Simulation summary

We ran r2SCAN meta-GGA on orthorhombic VMo₄Sn (Cmmm, no. 65) and found that its average bond length from V to its 8 closest atoms is 2.727 Å.
When monoclinic V₂FeS₄ (Pm, no. 6) is calculated with r2SCAN meta-GGA, the average bond length from V to its 8 closest atoms is 2.477 Å and the average bond length from Fe to its 8 closest atoms is 2.428 Å.
When Mn2VCo4Ga (Amm2) is calculated with r2SCAN meta-GGA (remark: doubtful), the average bond length from V to its 8 closest atoms is 2.470 Å.